When a surface Ir atom (bonded to 9 Ir, and to Cl of the adsorbate; level with the adsorbate-free surface's top heavy atom; one of 6 alike) beside reacted PCl3 (split into ClP (on Ir) and 2 × Cl (on Ir)) on adsorbate-free Ir (111) facet (adsorption density 0.98 nm⁻²) is calculated with r2SCAN on r2SCAN+rVV10 geometries (remark: other products may be lower), the net Bader charge of the iridium atom in the ground state is 0.06 e, the Q_Bader of Ir (final state, incl. core-hole charge) is -0.10 e and the full span of initial-state Ir 4f7/2 XPS shifts within the set of like atoms (highest − lowest) is 0.09 eV.